[r²SCAN+D3(BJ)] tetragonal KAuSe₂ in P4/mbm, No. 127 (remark: doubtful): static k value = 9.9
[DFT (PBEsol)] trigonal Hg₄SSeTe₂ in P3m1, No. 156: bulk modulus B = 47 GPa
[PET-OMAD-S (machine-learned potential)] TiNbC in R3m (remark: without LO-TO splitting): highest Γ-point phonon frequency = 672 cm-1
[DFT (PBEsol)] rhombohedral ScInSe₂ in R3m, No. 160 (remark: without LO-TO splitting): highest Γ-point phonon frequency = 273 cm-1
[DFT (r2SCAN)] hexagonal Sc₂ZnC in P6₃/mmc, No. 194: length of lattice vector a = 3.289 angstrom, c lattice constant = 14.77 angstrom, density ρ = 4.016 g/cm³, ⟨dNN⟩ = 2.477 angstrom
[SevenNet-0 (machine-learned potential)] BeSiAs2 in Pna21: bulk modulus B = 68 GPa
[mBJ] hexagonal CsRbY₂Se₄ in P-6m2, No. 187: calculated lowest direct band-gap energy E_dir = 3.408 eV
[MACE-MPA-0 (machine-learned potential)] hexagonal NiCu₂Sn₂ in P-6m2, No. 187, +2.4% [1-100]/[0001] shear strain: softest optical mode frequency at q = 0 (negative if unstable) = 68.40 cm-1
[DFT (PBEsol)] Ga2TeSe in P4mm: softest optical mode frequency at q = 0 (negative if unstable) = 45.68 cm-1, ab-plane electron-phonon resistivity at 300 K = 22.80 micro-ohm cm, phonon-limited electrical resistivity ρc at 300 K = 59.09 micro-ohm cm, electron-phonon coupling parameter = 0.970, average distance an electron travels between collisions at 300 K = 4.543 nm
[HSEsol] BaCa4Cd in P4/mmm, -1.5% biaxial strain in the (001) plane: DOS within ~0.2 eV of EF = 0.990 states/eV per atom
[r²SCAN+SOC] tetragonal AgInSn₂ in P4/mmm, No. 123: average volume per atom = 24.3 Å³ per atom
[DFT (r2SCAN)] tetragonal BiAlO₂S in P4mm, No. 99: CBM effective mass = 0.40 m_0
[r²SCAN+D3(BJ)] orthorhombic Mg₂GaPN₄ in Pmn2₁, No. 31, under biaxial strain of +1.6% in the (001) plane: static k value = 9.0
[EAM (force field)] tetragonal FePt₄ in I4/m, No. 87: C44 = 98.99 GPa, VRH Poisson's ratio = 0.379, longitudinal acoustic velocity (polycrystalline average) = 4.404 km/s, aggregate shear-wave velocity VS = 1.944 km/s, Debye characteristic temperature from elastic data = 270.4 K
[PET-OMat-S (machine-learned potential)] tetragonal PbAg₂Se₂ in I4/mmm, No. 139: Hill shear modulus = 12.17 GPa, Hill-averaged Young's modulus = 33.90 GPa, C11 = 81.21 GPa, C12 = 44.30 GPa, C13 = 33.02 GPa, C33 = 91.39 GPa
[r²SCAN-L] cubic V₇Ru in Im-3m, No. 229: DOS within ~0.2 eV of EF = 1.450 states/eV per atom
[hybrid DFT (HSE06)] orthorhombic SrPtBi₂ in Cmmm, No. 65: softest optical mode frequency at q = 0 (negative if unstable) = 58.93 cm-1
[rVV10] hexagonal CdSnS₂ in P6₃mc, No. 186 (remark: without LO-TO splitting): highest Γ-point phonon frequency = 309 cm-1
[DFT (r2SCAN)] monoclinic MgBi₂O₆ in C2/m, No. 12: average distance from the Bi site to its 5 nearest neighbors = 2.082 angstrom
[DFT (PBEsol)] rhombohedral RbBe₂BO₃F₂ in R32, No. 155 (remark: without LO-TO splitting): highest Γ-point phonon frequency = 1291 cm-1
[HSE03] tetragonal YCu₄Si₂ in I4/mmm, No. 139: DOS within ~0.2 eV of EF = 0.281 states/eV per atom
[M08-HX] tetragonal ScAlN₂ in P4/nmm, No. 129, under an applied pressure of 4.5 GPa: calculated energy band gap = 3.94 eV
[rVV10] CdSn3O4 in Amm2: softest optical mode frequency at q = 0 (negative if unstable) = 65.18 cm-1
[DFT (r2SCAN)] tetragonal Zr₂FeHg in P4/mmm, No. 123 (remark: without LO-TO splitting): highest Γ-point phonon frequency = 204 cm-1